Computed values

We ran r²SCAN+rVV10 on Ac6CdSi2S14 (space group P3) and found that its cadmium 4d occupation number per atom is 10, its VBM-referenced center of mass of the occupied Cd 4d partial DOS is -7.58 eV, its actinium 6d occupation number per atom is 1.8, its actinium 5f occupation number per atom is 0.5, its VBM-referenced center of mass of the occupied Ac 5f partial DOS is -2.47 eV and its silicon 3p occupation number per atom is 2.2.